bare monoclinic HfO2(-111), C atom (bonded to 3 H and O) of intact adsorbed SiMe3(OMe), coverage 0.76 per nm²
functional: r²SCAN ΔSCF on r²SCAN+rVV10 geometries
remark: not checked against measurements
C 1s binding energy shift with respect to C bonded to 3 H and O in gaseous methoxytrimethylsilane: -0.12 eV
initial-state part of the C 1s shift (relative to C bonded to 3 H and O in gaseous SiMe3(OMe)): 1.17 eV
final-state (screening) part of the C 1s shift (relative to C bonded to 3 H and O in gaseous SiMe3(OMe)): -1.29 eV

OH-terminated amorphous Al2O3 (7.2 OH nm⁻²), C atom (in C11H24N3Zr; bonded to 3 H and N; one of 6 alike) of reacted ZrCp(NMe2)3 (turned into C11H24N3Zr (with H from the slab, on O)), coverage 0.45 per nm²
functional: r²SCAN ΔSCF on r²SCAN+rVV10 geometries
remark: not checked against measurements; one small patch, and a learned potential made the glass; the surface is metastable, as it has a lower form; other products may be lower
C 1s XPS peak shift on the binding-energy scale, referenced to the C site bonded to 3 H and N in the gas-phase ZrCp(NMe2)3 precursor: 0.01 eV
initial-state part of the C 1s shift (relative to C bonded to 3 H and N in gaseous ZrCp(NMe2)3): 0.65 eV
core-hole screening (final-state) term of the C 1s binding energy shift w.r.t. C with 3 H and one N neighbors in gas-phase CpZr(NMe2)3: -0.64 eV

α-cristobalite SiO2(101) with 4.9 Q³ silanols/nm², C atom (in C6H18N3O3Zr; bonded to 2 H, N and O) of the adsorbed product of the step O-Zr(NMe2)3* + O3 → O-Zr(NMe2)2(NMeCH2-OOOH)* (earlier: Zr(NMe2)4 binds at O-H and loses NMe2 as HNMe2), coverage 0.61 per nm²
functional: r²SCAN ΔSCF on r²SCAN+rVV10 geometries
remark: not checked against measurements; the product may have lower forms
C 1s core-level binding-energy shift relative to C bonded to 3 H and N in gaseous Zr(NMe2)4, averaged over 8 such atoms: 1.73 eV
initial-state part of the C 1s shift (relative to C bonded to 3 H and N in gaseous Zr(NMe2)4, a mean over 8 such atoms): 2.47 eV
ΔE_FS(C 1s) relative to C bonded to 3 H and N in gaseous Zr(NMe2)4, averaged over 8 such atoms: -0.74 eV